Calculations on Sc5Ni2Ga5 [C2/m, no. 12] with DFT (r2SCAN) yield an electrons per atom (filled shells, Ga 4p) of 2.6 and a band centre from the Fermi level (filled shells, Ga 4p) of -2.51 eV.

Calculations on Ba6RhN2Br3 [C2/m, no. 12] with r2SCAN+rVV10 yield an electrons per atom (filled shells, Br 4p) of 5.7 and a band centre from the valence band top (filled shells, Br 4p) of -4.03 eV.

With DFT (r2SCAN), we obtain for Ac3PtO6 [P2/m, no. 10] an electrons per atom (filled shells, O 2p) of 4.7 and a band centre from the valence band top (filled shells, O 2p) of -2.43 eV.

With r2SCAN+rVV10, we obtain for C7H9ClN4O4S [P-1] an electrons per atom (filled shells, C 2p) of 2.6, a band centre from the valence band top (filled shells, C 2p) of -5.52 eV, an electrons per atom (filled shells, H 1s) of 0.6, a band centre from the valence band top (filled shells, H 1s) of -7.04 eV, an electrons per atom (filled shells, O 2p) of 4.7 and a band centre from the valence band top (filled shells, O 2p) of -3.68 eV.

With DFT (r2SCAN), we obtain for La2Ni3Al9 [C2/c, no. 15] an electrons per atom (filled shells, La 5d) of 2.8, a band centre from the Fermi level (filled shells, La 5d) of -2.87 eV, an electrons per atom (filled shells, La 4f) of 0.2, a band centre from the Fermi level (filled shells, La 4f) of -2.27 eV, an electrons per atom (filled shells, Ni 3d) of 8.9 and a band centre from the Fermi level (filled shells, Ni 3d) of -2.65 eV.

With DFT (r2SCAN), we obtain for Hf2Zr3Sb3 [P6_3/mcm, no. 193] an electrons per atom (filled shells, Hf 5d) of 3.4, a band centre from the Fermi level (filled shells, Hf 5d) of -2.41 eV, an electrons per atom (filled shells, Zr 4d) of 3.2, a band centre from the Fermi level (filled shells, Zr 4d) of -2.04 eV, an electrons per atom (filled shells, Sb 5s) of 1.4 and a band centre from the Fermi level (filled shells, Sb 5s) of -10.70 eV.

With DFT (r2SCAN), we obtain for ordered Hf0.75Zr0.25Co [R-3m, no. 166] an electrons per atom (filled shells, Hf 5d) of 3.2, a band centre from the Fermi level (filled shells, Hf 5d) of -2.60 eV, an electrons per atom (filled shells, Zr 4d) of 3.2, a band centre from the Fermi level (filled shells, Zr 4d) of -2.54 eV, an electrons per atom (filled shells, Co 3d) of 7.7 and a band centre from the Fermi level (filled shells, Co 3d) of -2.51 eV.

Calculations on Y4In2O [P2_1/m, no. 11] with DFT (r2SCAN) yield an electrons per atom (filled shells, O 2p) of 4.8 and a band centre from the Fermi level (filled shells, O 2p) of -5.83 eV.

Calculations on Ag6InCl12 [R-3, no. 148] with r2SCAN+rVV10 yield an electrons per atom (filled shells, Ag 4d) of 9.7, a band centre from the Fermi level (filled shells, Ag 4d) of -2.85 eV, an electrons per atom (filled shells, In 5s) of 0.8, a band centre from the Fermi level (filled shells, In 5s) of -7.50 eV, an electrons per atom (filled shells, In 5p) of 1.4 and an electrons per atom (filled shells, Cl 3p) of 5.5.

Calculations on NaPuW2O8 [I-4] with r2SCAN+U yield an electrons per atom (filled shells, Pu 6d) of 1.1, a band centre from the valence band top (filled shells, Pu 6d) of -5.47 eV, an electrons per atom (filled shells, Pu 5f) of 5.2, a band centre from the valence band top (filled shells, Pu 5f) of -0.65 eV, an electrons per atom (filled shells, W 5d) of 3.1 and a band centre from the valence band top (filled shells, W 5d) of -6.00 eV.

Calculations on Ca2Ir3PtGa4 [P-4m2, no. 115] with DFT (r2SCAN) yield an electrons per atom (filled shells, Ga 4p) of 2.3 and a band centre from the Fermi level (filled shells, Ga 4p) of -3.57 eV.

Calculations on SrFeGe3 [I4mm] with DFT (r2SCAN) yield an electrons per atom (filled shells, Fe 3d) of 6.8, a band centre from the Fermi level (filled shells, Fe 3d) of -2.44 eV, an electrons per atom (filled shells, Ge 4s) of 1.6, a band centre from the Fermi level (filled shells, Ge 4s) of -8.43 eV, an electrons per atom (filled shells, Ge 4p) of 3.0 and a band centre from the Fermi level (filled shells, Ge 4p) of -3.13 eV.

With DFT (r2SCAN), we obtain for PtIn6Ge2 [P-62m, no. 189] an electrons per atom (filled shells, Ge 4s) of 1.5, a band centre from the Fermi level (filled shells, Ge 4s) of -8.09 eV, an electrons per atom (filled shells, Ge 4p) of 2.8 and a band centre from the Fermi level (filled shells, Ge 4p) of -3.15 eV.

With DFT (r2SCAN), we obtain for LaCu2Ge2 [P4/nmm] an electrons per atom (filled shells, La 5d) of 2.3, a band centre from the Fermi level (filled shells, La 5d) of -2.68 eV, an electrons per atom (filled shells, La 4f) of 0.2, a band centre from the Fermi level (filled shells, La 4f) of -1.86 eV, an electrons per atom (filled shells, Cu 3d) of 9.7 and a band centre from the Fermi level (filled shells, Cu 3d) of -3.40 eV.

Calculations on BaSrCu2 [P-6m2] with r2SCAN+rVV10 yield an electrons per atom (filled shells, Ba 5p) of 6.0, a band centre from the Fermi level (filled shells, Ba 5p) of -14.25 eV, an electrons per atom (filled shells, Cu 3d) of 9.9 and a band centre from the Fermi level (filled shells, Cu 3d) of -3.02 eV.

Calculations on C14H16N2S4 [C2/c, no. 15] with r2SCAN+rVV10 yield an electrons per atom (filled shells, S 3p) of 3.9 and a band centre from the valence band top (filled shells, S 3p) of -2.78 eV.

Calculations on YNi4Sn [F-43m, no. 216] with DFT (r2SCAN) yield an electrons per atom (filled shells, Y 4d) of 2.5, a band centre from the Fermi level (filled shells, Y 4d) of -3.10 eV, an electrons per atom (filled shells, Ni 3d) of 8.9, a band centre from the Fermi level (filled shells, Ni 3d) of -1.87 eV, an electrons per atom (filled shells, Sn 5s) of 1.4 and a band centre from the Fermi level (filled shells, Sn 5s) of -8.40 eV.

Calculations on Cs6Au5Br [C2/m, no. 12] with DFT (r2SCAN) yield an electrons per atom (filled shells, Cs 5p) of 6.0, a band centre from the valence band top (filled shells, Cs 5p) of -7.67 eV, an electrons per atom (filled shells, Au 5d) of 10, a band centre from the valence band top (filled shells, Au 5d) of -1.29 eV, an electrons per atom (filled shells, Br 4p) of 5.8 and a band centre from the valence band top (filled shells, Br 4p) of -1.63 eV.

Calculations on ScGe [I4_1/amd, no. 141] with DFT (r2SCAN) yield an electrons per atom (filled shells, Sc 3d) of 1.9, a band centre from the Fermi level (filled shells, Sc 3d) of -1.88 eV, an electrons per atom (filled shells, Ge 4s) of 1.4, a band centre from the Fermi level (filled shells, Ge 4s) of -9.03 eV, an electrons per atom (filled shells, Ge 4p) of 3.1 and a band centre from the Fermi level (filled shells, Ge 4p) of -3.07 eV.

Calculations on ordered Ta0.8Nb0.2Ru [P4/mmm, no. 123] with DFT (r2SCAN) yield an electrons per atom (filled shells, Ta 5d) of 3.8, a band centre from the Fermi level (filled shells, Ta 5d) of -3.59 eV, an electrons per atom (filled shells, Nb 4d) of 4.1, a band centre from the Fermi level (filled shells, Nb 4d) of -2.43 eV, an electrons per atom (filled shells, Ru 4d) of 7.3 and a band centre from the Fermi level (filled shells, Ru 4d) of -3.36 eV.

With DFT (r2SCAN), we obtain for Ba3Bi2InO9 [P-3m1] an electrons per atom (filled shells, In 5s) of 0.5, a band centre from the Fermi level (filled shells, In 5s) of -6.24 eV, an electrons per atom (filled shells, In 5p) of 0.7, a band centre from the Fermi level (filled shells, In 5p) of -4.43 eV, an electrons per atom (filled shells, O 2p) of 5.1 and a band centre from the Fermi level (filled shells, O 2p) of -3.14 eV.

Calculations on VIrB3 [Cmcm, no. 63] with DFT (r2SCAN) yield an electrons per atom (filled shells, V 3d) of 3.9, a band centre from the Fermi level (filled shells, V 3d) of -3.01 eV, an electrons per atom (filled shells, Ir 5d) of 7.7, a band centre from the Fermi level (filled shells, Ir 5d) of -4.36 eV, an electrons per atom (filled shells, B 2p) of 2.6 and a band centre from the Fermi level (filled shells, B 2p) of -6.36 eV.

Calculations on CaIrPdGa2 [P4/nmm] with DFT (r2SCAN) yield an electrons per atom (filled shells, Ir 5d) of 8.3, a band centre from the Fermi level (filled shells, Ir 5d) of -2.61 eV, an electrons per atom (filled shells, Pd 4d) of 9.3, a band centre from the Fermi level (filled shells, Pd 4d) of -3.52 eV, an electrons per atom (filled shells, Ga 4s) of 1.3 and a band centre from the Fermi level (filled shells, Ga 4s) of -6.90 eV.

Calculations on VCrRhIr [Pmmm] with DFT (r2SCAN) yield an electrons per atom (filled shells, Ir 5d) of 7.9 and a band centre from the Fermi level (filled shells, Ir 5d) of -3.52 eV.